PbLa₂TiO₆ (space group P2₁/c, #14) by PBEsol+U -> hole mass (harmonic mean over directions) 0.932 m_e
MgCdSn₂O₆ (space group Pm, #6) by HSE06 hybrid DFT (remark: doubtful) -> hole mass (harmonic mean over directions) 1.551 m_e